Hf(C<sub>3</sub>H<sub>2</sub>O<sub>4</sub>)<sub>2</sub>(OH)<sub>2</sub>²⁻ (aq), octahedral, singlet, ligand bound by 4 carboxyl O; ligand, in any protonation state: malonate; ωB97M-V/SMD//B3LYP-D4 with no outer waters; intrinsic atomic orbital (IAO) charge of the Hf atom 1.68 e; mean intrinsic atomic orbital charge per malonate ligand -1.36 e; mean IAO fragment charge per hydroxido ligand -0.48 e; net atomic charge of the most positive H from IAO population analysis 0.397 e